First-principles data

When CCC adsorbed on the Si-terminated (112) surface of tetragonal MoSi<sub>2</sub> is calculated with optB88-vdW//rev-vdW-DF2 (remark: the same calculation in rev-vdW-DF2 missed its lab check; the surface itself rearranges), the formation energy (against CH4(g) and H2(g)) is 5.11 eV.
When atomic Si adsorbed on Si-terminated NiSi2(111) is calculated with rev-vdW-DF2 (remark: this method missed its lab check), the formation energy (against SiH4(g) and H2(g)) is -0.13 eV.
We ran r2SCAN+rVV10//rev-vdW-DF2 on AlHF adsorbed on Al/Ni-terminated NiAl(110) (remark: the same calculation in rev-vdW-DF2 missed its lab check) and found that its formation energy (against Al(s) and HF(g)) is -2.50 eV.
When F occupying the oxygen site in a-InGaZnO<sub>4</sub> (O site with Zn–O = 1.97 Å and In–O = 2.06, 2.20, 2.21 Å before defect formation, E<sub>F</sub> = E<sub>CBM</sub>, chemical potentials from ½F<sub>2</sub> and ½O<sub>2</sub>) is calculated with r²SCAN (remark: a learned potential made the glass; not checked against measurements; one site in one model), the formation energy (charge +1) is -0.66 eV.
We ran HSE on N on O's site in amorphous In-Zn oxide (In:Zn = 5:1) (at an O site originally bonded to In at 2.08 Å, In at 2.13 Å, In at 2.17 Å, In at 2.27 Å, Fermi level at the conduction band minimum, against ½N2 and ½O2) (remark: a learned potential made the glass; not checked against measurements, and a related check on crystals missed; a single hole may be bound too weakly; one site in one model) and found that its formation energy (charge 0) is 5.06 eV.
When CH/RhAl(110) with mixed Al/Rh termination is calculated with rev-vdW-DF2 (remark: this method missed its lab check), the formation energy (against CH4(g) and H2(g)) is 1.77 eV.
When a peroxide defect formed by hole self-trapping (charge state +2) in a-Ga<sub>2</sub>O<sub>3</sub> (on atoms within a few Å of an O site at the top of the valence band, originally bonded to Ga at 1.76 Å, Ga at 1.83 Å, Fermi level at the conduction band minimum, against the perfect film) is calculated with r²SCAN (remark: a learned potential made the glass; not checked against measurements, and a related check on crystals missed; one site in one model), the formation energy (charge +2) is 3.97 eV.
We ran DD-PBE0 on interstitial O in amorphous In-Zn oxide (In:Zn = 1:2) (at a site where it rests at charge 0 as a peroxide ion, with O bonded to Zn at 1.97 Å, In at 2.09 Å, and O bonded to Zn at 2.06 Å, Zn at 2.12 Å, Zn at 2.18 Å, Fermi level at the conduction band minimum, against ½O2) (remark: a learned potential made the glass; not checked against measurements, and a related check on crystals missed; a single hole may be bound too weakly; one site in one model; a lower form of another sort isn't counted) and found that its formation energy (charge -1) is 0.31 eV.
We ran r²SCAN on an N vacancy near the interface of Si<sub>3</sub>N<sub>4</sub> deposited on the polar faces of Al<sub>0.25</sub>Ga<sub>0.75</sub>N (N-face (000-1) Al<sub>0.25</sub>Ga<sub>0.75</sub>N/a-Si<sub>3</sub>N<sub>4</sub> interface 2, site 2.3 Å into the Si<sub>3</sub>N<sub>4</sub>, bonded to 3 Si, E<sub>F</sub> = E<sub>VBM</sub> of Al<sub>0.25</sub>Ga<sub>0.75</sub>N, μ from N<sub>2</sub> molecules) (remark: one site in one model; the defect moves or rebonds away from this site; a lower state of another sort isn't counted; not converged with the cell's size; not checked against measurements) and found that its formation energy (charge +2) is -0.87 eV.
When CH<sub>2</sub>C(CH)OH/Ir(111) is calculated with RPBE//rev-vdW-DF2 (remark: the same calculation in rev-vdW-DF2 missed its lab check), the formation energy (against CH4(g), H2O(g) and H2(g)) is 3.95 eV.
We ran RPBE//rev-vdW-DF2 on BH/Mo(321) (remark: the same calculation in rev-vdW-DF2 missed its lab check) and found that its formation energy (against BH3(g) and H2(g)) is -1.76 eV.
When IrCl2 adsorbed on Si-terminated IrSi(011) (axes b < a < c) is calculated with rev-vdW-DF2 (remark: this method missed its lab check), the formation energy (against Ir(s), HCl(g) and H2(g)) is -1.04 eV.